formula	space group	functional	remark	net magnetic moment μ [μ_B/atom]
Ce2TeI2	R-3m	r2SCAN+rVV10	the magnetic order is undecided	0.50